Computed values

(11-20) intermetallic BaPdZnAl surface (#160), 8.7 Å thick / DFT (LDA) (remark: doubtful) / density of states within about 0.2 eV of the Fermi level: 0.740 states/eV per atom
zirconium titanium telluride (ZrTi3Te8) (#166), 2D slab, 1-layer slab / DFT-r2SCAN (remark: doubtful) / density of states within about 0.2 eV of the Fermi level: 0.291 states/eV per atom